Crystal & Case & Method & Remark & Change in vacuum level on surface modification, aligned to the potential in the slab interior [eV] \\
\hline
(2×1)-reconstructed Si(100) with one H on every dimer atom after H→Br exchange of 5.1 per nm² & periodic surface cell, 1.18 nm² in area & r2SCAN+rVV10 & this method missed its lab check on level shifts & 0.75 \\
hydroxylated monoclinic HfO$_{2}$(001), with 7.6 bridging OH per nm², after replacing 7.6 OH per nm² by Cl & periodic surface cell, 1.05 nm² in area & rev-vdW-DF2//r2SCAN+rVV10 & - & 0.85 \\